OsAsSe [P21/c, No. 14] was studied in PBEsol+U, where its calculated lowest direct band-gap energy E_dir equals 1.294 eV.